According to PBEsol ΔSCF on r²SCAN+rVV10 geometries, a C atom (bonded to 2 H, C and Ga, and to Al of the surface) of intact adsorbed GaEt3 on bare α-Al2O3 (0001) substrate (coverage 0.73 per nm²) (remark: its lab check passed, but had no case like this; at best metastable, as a reacted form is lower) has a C 1s core-level binding energy (CLBE, from the surface's pre-adsorption vacuum level, aligned to one measured peak) of 289.46 eV.
According to optB88-vdW//rev-vdW-DF2, CH3NC(CH3)NCH adsorbed on Ru(10-11) (remark: the same calculation in rev-vdW-DF2 missed its lab check) has a ΔEf (vs. CH4(g), NH3(g), H2(g)) of 2.44 eV.
At the rev-vdW-DF2 level, the reaction SiOH* → OH* + Si* on Si-terminated tetragonal MoSi2(112) shows a TS O···Si distance (bond cleavage) of 1.77 Å, a rigid-slab imaginary frequency at the first-order saddle point, given as a positive number of 159 cm-1, a Q_ads^TS (Bader, net) of -0.19 e and a ZPE correction to Ea,fwd of -0.01 eV.
At the HSE06 on r²SCAN geometries level, a Zn atom (bonded to 4 O at 1.91 to 2.08 Å) in a-InGaZnO4 (cooling rate 270 K/ps) (defect-free, quenched sample 5) (remark: such values missed their lab check; a learned potential made the glass) shows an electric quadrupole interaction constant C_Q(⁶⁷Zn) of -18.5 MHz.
At the r²SCAN+rVV10 level, the (101) surface of α-cristobalite SiO2 with 4.9 single silanols per nm², after replacing 1.2 OH per nm² with F (1.63 nm² cell) shows an initial-state mean Bader charge of the surface silicon atoms that go on to bond 1 added F of 3.35 e, a q_Si from Bader analysis, averaged over surface Si with 1 bonded added F, after modification of 3.37 e, an average backbond length to O before the modification for surface Si bound to 1 of the added F (intact backbonds only) of 1.618 Å and a mean Si–O back-bond length after modification, intact back bonds of surface Si bonded to 1 added F of 1.609 Å.
At the harmonic transition-state theory on rev-vdW-DF2 level, the surface reaction CH2NH2_ads → CHNH2_ads + H_ads on single-crystal Mo(321) (remark: this method missed its lab check on barriers) shows a log10 of the rate constant of the forward reaction in s⁻¹ at 200 °C of 6.1, a log10 of the rate constant of the forward reaction in s⁻¹ at 300 °C of 7.2, a log10 of the rate constant of the forward reaction in s⁻¹ at 400 °C of 8.0 and a log₁₀(k_−1/s⁻¹), reverse step, per site with θ = 1 for each reacting adsorbate, T = 300 °C of 5.1.
At the r²SCAN on r²SCAN+rVV10 geometries level, a free-standing (001) film of 4 cation layers cut from non-polar orthorhombic (Pbcn) HfO2 (indexed on a 4.9 × 5.7 × 5.2 Å cell, bare) (remark: not checked against measurements) shows an E_surf (mean of both faces) of 1.8 J/m2, a ΔE_tot w.r.t. the bulk P21/c phase of 871.3 meV per cation, a parent-crystal ΔE vs. bulk monoclinic (P21/c) of 92.7 meV per cation and an absolute difference in E_vac between the top and bottom surfaces of 0.00 eV.
According to r²SCAN+rVV10, SrTiO3 (ilmenite type) (stress-free, space group R-3) (remark: not checked against measurements; the ilmenite-type cell's phonons weren't tested) has an average Sr–ligand bond length of 2.493 Å, an effective coordination number of Sr of 5.9, an average Ti–ligand bond length of 1.957 Å and an effective coordination number of Ti of 5.5.
According to rev-vdW-DF2, the reaction NH* + O* → OH* + N* on Si-terminated CoSi2(111) precovered with 5.4 SiCl per nm² (1.12 nm² cell) (remark: this method missed its lab check on clean surfaces' barriers; a lower minimum lies just before the saddle; only an estimate, as no saddle converged; the top lies below the separated reactants or products) has an activation barrier with respect to the separately adsorbed reactants of 0.34 eV.
At the DFT-PBEsol level, random vacancies on the Y sublattice of Al2Y (space group Fd-3m) (5.9 per 100 lattice sites, or 18% of the Y sites) shows a minimum Y–Y nearest-neighbor distance of 3.32 Å, a minimum Y–Al nearest-neighbor distance of 3.07 Å and a minimum Al–Al nearest-neighbor distance of 2.66 Å.
At the r²SCAN on HSE06 geometries level, Y on In's site in bixbyite In2O3 (space group Ia-3) (charge +1, spin 1/2, on the In site with 6 O at a mean 2.19 Å, about C2 symmetry, nucleus: O with 3 In at 2.15 to 2.26 Å, with the most spin, mean of 2 alike) (remark: in a test radical the isotropic part was over 25% off the all-electron value) shows an isotropic hyperfine interaction with the oxygen-17 nucleus of -60.6 MHz and an anisotropic ¹⁷O hyperfine coupling constant b (A∥ = a + 2b) of -66.1 MHz.
At the optB88-vdW//rev-vdW-DF2 level, the reaction HCN* → CN* + H* on Rh(211) (remark: not checked against measurements) shows a ΔE of reaction with adsorbates at infinite separation of -0.33 eV.
According to r²SCAN+rVV10, a free-standing (100) film of 3 cation layers cut from body-centred tetragonal (P42/mnm) GaN (indexed on a 5.5 × 5.5 × 3.2 Å cell, bare) (remark: not checked against measurements) has a mean cation–anion bond length in cation layer 1 (numbered from the surface, average of the two faces) of 1.892 Å and a mean cation–anion bond length in cation layer 2 (numbered from the surface, average of the two faces) of 1.934 Å.
According to DFT (r2SCAN), Pca2₁ Hf0.5Zr0.5O2 with 12.5% Sb on cation sites, compensated by vacancies on 3.12% of O sites (stress-free, one quasi-random Hf14Zr14Sb4O62 cell, lowest unconstrained path found for polarization reversal in 32 formula units) (remark: not checked against measurements) has a ferroelectric switching barrier of 34.1 meV per formula unit.
At the TASK on r²SCAN geometries level, Se-substituted ZnO (P63mc, O-site dopant fraction 1.39%, dopant density 5.9×10²⁰ cm⁻³) (periodic array of neutral dopants, at the undoped r2SCAN lattice, no spin-orbit coupling) (remark: not checked against measurements) shows a ratio of free-carrier concentration in the host bands to dopant concentration of 0.00.
At the r²SCAN-D4//ωB97X-D3(BJ) level, the ionizing collision of an electron with a free CH2OH molecule producing HCHO + H⁺ + 2e (parent molecule: hydroxymethyl radical) (remark: not checked against measurements) shows a reaction threshold energy from thermochemistry at 0 K of 15.03 eV.